[hybrid DFT (HSE06)] interstitial H near the interface of nitrided SiO2 on the polar faces of 4H-SiC, 1.0 Å into the 4H-SiC from interface 1, the Si face, (0001), of 4H-SiC against nitrided SiO2, bonded to 1 C + 1 Si at charge +1, bonded to 2 Si at charge -1 (remark: one site in one model; a metastable level; this method missed its lab check; includes rebonding): Franck–Condon level for +1 → 0 above the valence band top of 4H-SiC = 3.11 eV, energy gained by relaxing the defect in charge state 0 from the geometry of charge state +1 = 0.89 eV, Franck–Condon level for 0 → +1 above the valence band top of 4H-SiC = 1.30 eV, energy gained by relaxing the defect in charge state +1 from the geometry of charge state 0 = 0.93 eV, mass-weighted structural difference between the equilibrium geometries in charge states +1 and 0 = 5.3 amu^½ Å